Q: What does DFT-LDA give for the (001) surface plane of rock-salt SrPo (16.9 Å thick film)?
A: The conduction band minimum below the vacuum level is 3.3 eV.

Task: estimate the r²SCAN+rVV10 result for the Al_Zn defect in ZnPdCoO4 (Imma) (substitution level 1/4).
Answer: highest spin magnetic moment among all atomic sites 2.748 Bohr magnetons